Within r2SCAN with HSE06 band edges, Ru on Hf's site in HfO2 in Pca21 is found to have a zero-phonon line (ZPL) for electron capture at q = 0 of 3.28 eV, a Franck–Condon shift for electron capture at charge 0 of 0.90 eV, a mean energy of the phonons coupled to electron capture by a center of charge 0 of 66 meV, a lower-bound Huang-Rhys factor for capture of an electron by the defect with charge 0 of 13.5, a classical ΔE$_b$ for nonradiative electron capture at charge 0 of 1.59 eV and an emission FWHM at 300 K for electron capture in charge state 0 of 0.62 eV. Within r2SCAN+rVV10 with HSE06 band edges, Fe substituting for Mo in 2H-MoS$_2$ in P6$_3$/mmc (remark: this method missed its lab check on levels) is found to have a zero-phonon line (ZPL) for electron capture at q = 0 of 0.75 eV, a Franck–Condon shift for electron capture at charge 0 of 0.24 eV, a mean energy of the phonons coupled to electron capture by a center of charge 0 of 18 meV, a lower-bound Huang-Rhys factor for capture of an electron by the defect with charge 0 of 13.1, a classical ΔE$_b$ for nonradiative electron capture at charge 0 of 0.27 eV and an emission FWHM at 300 K for electron capture in charge state 0 of 0.27 eV. Within r2SCAN with HSE06 band edges, La substituting for B in cubic BAs in F$\bar{4}$3m (remark: not converged with the cell's size) is found to have a zero-phonon line (ZPL) for electron capture at q = +1 of 1.40 eV, a Franck–Condon shift for electron capture at charge +1 of 0.15 eV, a mean energy of the phonons coupled to electron capture by a center of charge +1 of 36 meV, a lower-bound Huang-Rhys factor for capture of an electron by the defect with charge +1 of 4.3, a classical ΔE$_b$ for nonradiative electron capture at charge +1 of 2.54 eV and an emission FWHM at 300 K for electron capture in charge state +1 of 0.22 eV. Within DD-RSH-CAM, interstitial W in zinc-blende GeSi (remark: a lower state may be missing; this method missed its lab check on levels) is found to have a zero-phonon line (ZPL) for electron capture at q = +1 of 0.74 eV, a Franck–Condon shift for electron capture at charge +1 of 0.09 eV, a mean energy of the phonons coupled to electron capture by a center of charge +1 of 31 meV, a lower-bound Huang-Rhys factor for capture of an electron by the defect with charge +1 of 3.0, a classical ΔE$_b$ for nonradiative electron capture at charge +1 of 1.15 eV and a luminescence band maximum for radiative capture of an electron by the defect with charge +1 of 0.65 eV. As substituting for Ge in α-quartz GeO$_2$ in P3$_1$21 was studied in r2SCAN with HSE06 band edges (remark: this method missed its lab check on levels), where its zero-phonon line (ZPL) for hole capture at q = -1 equals 3.85 eV, its Franck-Condon shift d$_{FC}$ for capture of a hole by a center of charge -1 equals 2.20 eV, its mean phonon energy of the q → q + 1 hole-capture transition with q = -1 equals 30 meV, its lower-bound estimate of the Huang–Rhys parameter S for hole trapping in charge state -1 equals 74.1, its classical NMP hole-capture barrier (initial charge state -1) equals 0.31 eV and its free-to-bound emission linewidth at 300 K (hole capture in charge state -1) equals 0.83 eV. Within DFT-HSE06, interstitial Ti in LiNbO3-type LiTaO$_3$ (remark: a lower state may be missing; the guest may have taken a host atom's site; this method missed its lab check on levels) is found to have a zero-phonon line (ZPL) for hole capture at q = +3 of 3.67 eV, a Franck-Condon shift d$_{FC}$ for capture of a hole by a center of charge +3 of 1.18 eV, a mean phonon energy of the q → q + 1 hole-capture transition with q = +3 of 74 meV, a lower-bound estimate of the Huang–Rhys parameter S for hole trapping in charge state +3 of 15.9, a classical NMP hole-capture barrier (initial charge state +3) of 1.32 eV and an emission maximum assuming radiative hole capture by a center of charge +3 of 2.49 eV. Ti on C's site in 4H-SiC in P63mc (on the 2b site with 4 Si neighbours at a mean 1.88 Å) was studied in DFT-HSE06 (remark: this method missed its lab check on levels), where its zero-phonon line (ZPL) for electron capture at q = +2 equals 1.61 eV, its Franck–Condon shift for electron capture at charge +2 equals 0.29 eV, its mean energy of the phonons coupled to electron capture by a center of charge +2 equals 86 meV, its lower-bound Huang-Rhys factor for capture of an electron by the defect with charge +2 equals 3.4, its classical ΔE$_b$ for nonradiative electron capture at charge +2 equals 1.48 eV and its luminescence band maximum for radiative capture of an electron by the defect with charge +2 equals 1.32 eV. Within r2SCAN+rVV10 with HSE06 band edges, Ti substituting for Ge in cristobalite-like GeSe$_2$ in I$\bar{4}$2d (remark: a charge may not be stable; this method missed its lab check on levels) is found to have a zero-phonon line (ZPL) for hole capture at q = -1 of 1.67 eV, a Franck-Condon shift d$_{FC}$ for capture of a hole by a center of charge -1 of 0.14 eV and a free-to-bound emission linewidth at 300 K (hole capture in charge state -1) of 0.20 eV. Y substituting for Al in InAl$_7$N$_8$ in Cm (ordered compound, not a random alloy, Wyckoff site 2a, 4 × N at d$_{avg}$ = 1.91 Å) was studied in DD-RSH-CAM, where its zero-phonon line (ZPL) for electron capture at q = +1 equals 4.68 eV, its Franck–Condon shift for electron capture at charge +1 equals 0.68 eV, its mean energy of the phonons coupled to electron capture by a center of charge +1 equals 66 meV, its lower-bound Huang-Rhys factor for capture of an electron by the defect with charge +1 equals 10.3, its classical ΔE$_b$ for nonradiative electron capture at charge +1 equals 5.91 eV and its luminescence band maximum for radiative capture of an electron by the defect with charge +1 equals 4.00 eV. Bi substituting for Ga in β-Ga$_2$O$_3$ in C2/m (4i Wyckoff site, 6 O neighbours, mean distance 2.00 Å) was studied in DFT-HSE06 (remark: a charge may not be stable), where its zero-phonon line (ZPL) for electron capture at q = +1 equals 2.13 eV, its Franck–Condon shift for electron capture at charge +1 equals 1.00 eV, its mean energy of the phonons coupled to electron capture by a center of charge +1 equals 74 meV, its lower-bound Huang-Rhys factor for capture of an electron by the defect with charge +1 equals 13.5, its classical ΔE$_b$ for nonradiative electron capture at charge +1 equals 0.32 eV and its luminescence band maximum for radiative capture of an electron by the defect with charge +1 equals 1.12 eV. B on Se's site in GeAsSe in Pnna was studied in DD-RSH-CAM, where its zero-phonon line (ZPL) for hole capture at q = -1 equals 1.36 eV, its Franck-Condon shift d$_{FC}$ for capture of a hole by a center of charge -1 equals 0.21 eV, its mean phonon energy of the q → q + 1 hole-capture transition with q = -1 equals 23 meV, its lower-bound estimate of the Huang–Rhys parameter S for hole trapping in charge state -1 equals 9.0, its classical NMP hole-capture barrier (initial charge state -1) equals 1.60 eV and its emission maximum assuming radiative hole capture by a center of charge -1 equals 1.15 eV. F substituting for O in rutile TiO$_2$ in P4$_2$/mnm was studied in DD-RSH-CAM (remark: this method missed its lab check on levels), where its zero-phonon line (ZPL) for hole capture at q = 0 equals 3.44 eV, its Franck-Condon shift d$_{FC}$ for capture of a hole by a center of charge 0 equals 1.18 eV, its mean phonon energy of the q → q + 1 hole-capture transition with q = 0 equals 83 meV, its lower-bound estimate of the Huang–Rhys parameter S for hole trapping in charge state 0 equals 14.3, its classical NMP hole-capture barrier (initial charge state 0) equals 1.07 eV and its emission maximum assuming radiative hole capture by a center of charge 0 equals 2.25 eV.